Formula; Space group; Case; expt.; Theory; Result
rhombohedral SbI₃; R3̄, #148; ultrathin sheet, layer number N = 1; -; HSE; conduction band minimum below the vacuum level 3.81 eV
orthorhombic SiO₂; Fddd, #70; neutral missing silicon atom, periodic cell with 36 atoms; undoped SiO2 (phase not stated): band gap 9.0 eV (300 K); HSE06@PBE; "calculated max. energy gap near EF 3.796 eV; calculated ε(lowest unoccupied) − ε(highest occupied) 1.468 eV; total magnetization of the cell 4 Bohr magnetons; largest atomic spin magnetic moment 0.593 Bohr magnetons"
trigonal Se; P3₁21, #152; neutral oxygen interstitial defect, -0.8% biaxial (0001) strain, 27-atom supercell, elemental reference states; -; GGA-PBE; formation energy 0.11 eV
rhombohedral Pb₄GeSeTe₄; R3m, #160; -; -; MS2; hole conductivity effective mass (directional harmonic mean) 0.171 mₑ
orthorhombic FeB₄; Pnnm, #58; -; -; SevenNet-l3i5 (machine-learned potential); formation energy per atom -0.20 eV/atom
RbNaClI; P4mm; (110) surface, 6.5 Å film; -; GGA-PBE; conduction band minimum below the vacuum level 1.86 eV
monoclinic Bi₂InSbTe₃Se₃; Cm, #8; -; -; PBE+D3(BJ); "a 19.74 Å; unit-cell edge length b 4.201 Å; unit-cell parameter c 7.315 Å; calculated density 7.076 g/cc; ⟨dNN⟩ 2.861 Å; β (conventional cell) 99.59 degrees"
orthorhombic InAlGaAs₃; C222₁, #20; (110) surface plane, 11.0 Å slab; -; GGA-PBEsol; ionization potential 4.59 eV
rhombohedral MgCdSe₂; R3m, #160; (112̄0) surface plane, 8.6 Å slab; -; GGA-PBEsol; ionization potential 6.01 eV
orthorhombic GeSiO₄; Cmmm, #65; (100) surface plane, 15.3 Å slab; -; HSE06@PBE; calculated smallest direct gap 4.396 eV
rhombohedral Zr₅C₂N₃; R3̄m, #166; substitutional hafnium impurity at the zirconium site (site 3 of 3), dopant: Hf, 20%; -; BLYP; electronic density of states near the Fermi level (within about 0.4 eV) 0.253 states/eV per atom
GeSc2SeTe3; Imm2; -; -; GGA-PBEsol; formation energy per atom -0.90 eV/atom
Al₂Cu; -; thin film exposing the (001) face, film thickness ~13 Å, {111}-oriented with respect to the parent cubic axes, Ni in place of the outermost Cu; -; r²SCAN; work function 4.45 eV
corundum-type Ti₂O₃; -; (0001) surface plane, 7.0 Å slab; -; r²SCAN; electronic density of states near the Fermi level (within about 0.2 eV) 1.251 states/eV per atom
Fe2SeTe; P4mm; -; -; DFT-LDA; total magnetic moment per atom 1.07 μB per atom
trigonal WAlN₂; P3m1, #156; -; -; GGA-PBEsol; minimum optical phonon frequency ω_min at the Γ point (imaginary modes negative) 171.9 cm^-1